Computed values

| formula | space group | system | method | remark | result |
|---|---|---|---|---|---|
| Ca5Pd2 | P-1 | Zr substituting for Ca (4-fold site), 1 in 20 | optB88-vdW | - | DOS near E_F (about ±0.4 eV) 0.724 states/eV per atom |
| Cl6Cs2MnTl | Fm-3m | neutral Tl antisite on the Cs site, cell size N_atoms = 40 | r2SCAN+rVV10 | - | DOS near E_F (about ±0.4 eV) 0.159 states/eV per atom; spin polarization near E_F 89.54 %; net spin magnetization integrated over the cell 16 μB; largest atomic spin magnetic moment 4.048 μB |
| IrNZr3 | Cmcm | neutral missing N atom, cell size N_atoms = 30 | HSE06 | - | DOS near E_F (about ±0.4 eV) 0.479 states/eV per atom |
| MgYPt2 | Fm-3m | neutral Y-on-Pt antisite, 32-atom cell | r2SCAN | - | DOS near E_F (about ±0.4 eV) 0.446 states/eV per atom |
| CuO (cupric oxide) | P4_2/mmc | Ge replacing O, doped with 25% germanium | LDA | - | DOS near E_F (about ±0.4 eV) 0.135 states/eV per atom |
| rock-salt tin arsenide | Fm-3m | neutral interstitial H, cell size N_atoms = 32 | r2SCAN | - | DOS near E_F (about ±0.4 eV) 0.319 states/eV per atom |
| PtTe2 | P-3m1 | P substituting for Pt, 1 in 9 | r2SCAN | doubtful | DOS near E_F (about ±0.4 eV) 0.346 states/eV per atom |
| 1T-SiTe2 | P-3m1 | Se substituting for Si, 25% Se | rVV10 | - | DOS near E_F (about ±0.4 eV) 0.515 states/eV per atom |
| Nb4Se10W | Cm | - | r2SCAN | - | DOS near E_F (about ±0.4 eV) 0.590 states/eV per atom |
| TaW3S5Se3 | P1 | Sb substituting for Se (site 3 of 3), 1 in 6 | GFN1-xTB (tight binding) | - | DOS near E_F (about ±0.4 eV) 0.389 states/eV per atom |
| ZrTa2Pt2Se10 | P3m1 | - | r2SCAN+D3(BJ) | - | DOS near E_F (about ±0.4 eV) 0.288 states/eV per atom |
| delta-WN | P-6m2 | - | rMS-RPBEl | - | DOS near E_F (about ±0.4 eV) 0.502 states/eV per atom |
| B2NbZr | C2 | C replacing B (9-fold site), 1/14 substitution | r2SCAN | - | DOS near E_F (about ±0.4 eV) 0.331 states/eV per atom |
| AgAlY | P31m | Mg replacing Ag (next to 6 Al and 3 Y), 1/9 substitution | HSE06 | - | DOS near E_F (about ±0.4 eV) 0.454 states/eV per atom |
| BPt2 | P6_3/mmc | Ir replacing Pt, 1/16 substitution | HSE06 | - | DOS near E_F (about ±0.4 eV) 0.381 states/eV per atom |
| TiNbMnRu | P4mm | - | r2SCAN+rVV10 | - | DOS near E_F (about ±0.4 eV) 0.320 states/eV per atom |
| Ca3FeN3 | P6_3/m | neutral missing N atom, cell size N_atoms = 28 | BEEF-vdW | - | DOS near E_F (about ±0.4 eV) 0.352 states/eV per atom; spin polarization near E_F 11.84 %; net spin magnetization integrated over the cell 0.874 μB; largest atomic spin magnetic moment 2.363 μB |
| MgPdPt4Sb | P4/mmm | neutral Sb antisite on the Pt site, cell size N_atoms = 28 | HSE06 | - | DOS near E_F (about ±0.4 eV) 0.251 states/eV per atom |
| Ba3Hf2MoO9 | P-3m1 | neutral Ba vacancy (site 2 of 2), 30-atom cell | SCAN+rVV10 | - | DOS near E_F (about ±0.4 eV) 0.211 states/eV per atom; spin polarization near E_F 77.43 %; net spin magnetization integrated over the cell 1.997 μB; largest atomic spin magnetic moment 1.237 μB |
| Hf6N8Sc | Fm-3m | neutral interstitial B, cell size N_atoms = 60 | r2SCAN+SOC | doubtful | DOS near E_F (about ±0.4 eV) 0.172 states/eV per atom |
| Ta8CuAuAlGa | P422 | - | PBEsol | - | DOS near E_F (about ±0.4 eV) 0.682 states/eV per atom; ΔH_mix relative to Ta8CuAuGa2 (P422) and Ta8CuAuAl2 (P422) 10.71 meV per atom |
| cubic perovskite BaNbO3 | Pm-3m | - | PBEsol | - | DOS near E_F (about ±0.4 eV) 0.245 states/eV per atom |
| Ti3VMoC5 | Cm | - | HSEsol | - | DOS near E_F (about ±0.4 eV) 0.243 states/eV per atom; ΔH_mix relative to Ti3V2C5 (C2/m) and Ti3Mo2C5 (C2/m) -1.696 meV per atom |
| Al2FeMnRh4 | P4/mmm | Ag replacing Rh, 1/16 substitution | PBEsol | - | DOS near E_F (about ±0.4 eV) 0.511 states/eV per atom; spin polarization near E_F -20.30 %; net spin magnetization integrated over the cell 34.06 μB; largest atomic spin magnetic moment 3.639 μB |